Simulation summary

Al₈InSr₅ (space group R3̄m) by r2SCAN → nearest neighbours (Al–Al) 2.70 Å, nearest neighbours (In–Al) 3.01 Å, nearest neighbours (Sr–Al) 3.32 Å
NbP₂NCl₁₂ (space group C2/c) by r2SCAN+rVV10 → formation energy -1.14 eV/atom